First-principles data

W (Im-3m, #229), ordered Au-for-W substitution (1 per 16 W sites), W15Au (Pm-3m), neutral cell, [100] uniaxial tension with lateral and shear stresses relaxed by r2SCAN meta-GGA → interatomic distance for the most elongated W–W neighbor pair under 20% tensile strain 3.859 angstrom